HSE06 gives Cs2Li2ThO4 in C2/m a formation energy from the elements of -2.31 eV per atom.